| compound | system | functional | remark | infrared intensity (per cell, summed over both in-plane directions) [km/mol] |
|---|---|---|---|---|
| α-cristobalite SiO2(101) with a single-silanol density of 4.9 nm⁻² | band of the O-H stretch of weakly hydrogen-bonded OH bonded to Si (the lower in wavenumber of 2 such; 2 modes per cell) at the reacting site after the step O-SiMe3* + AlCl3 → O-AlCl2* + SiMe3Cl (earlier: SiMe3(NMe2) binds at O-H and loses NMe2 as HNMe2), 1.6 nm² supercell | PBEsol | not checked against measurements; the product may have lower forms; rough, from few k-points | 1300 |